Simulation summary

EuPdAt4O12 [No. 5]
functional: DFT-r2SCAN
Eu magnetic moment: 6.51 Bohr magnetons

C18H12FeN5O3 [P21]
functional: r2SCAN+rVV10
Fe magnetic moment: 0.93 Bohr magnetons

Cu(NO3)2 (copper(II) nitrate) [No. 2]
functional: r2SCAN+rVV10
Cu magnetic moment: 0.67 Bohr magnetons

Fe6CoPd [No. 166]
functional: DFT-r2SCAN
Co magnetic moment: 1.96 Bohr magnetons
Pd magnetic moment: 0.55 Bohr magnetons

Sr2NiSbO6 [No. 87]
functional: r2SCAN+U
Ni magnetic moment: 1.15 Bohr magnetons

Sr2MgFeO6 [No. 225]
functional: r2SCAN+U
Fe magnetic moment: 2.51 Bohr magnetons
O magnetic moment: 0.18 Bohr magnetons

Cs2CuHgF6 [No. 139]
functional: r2SCAN+U
Cu magnetic moment: 0.78 Bohr magnetons

K2Sr2NpO6 [No. 12]
functional: DFT-r2SCAN
Np magnetic moment: 1.03 Bohr magnetons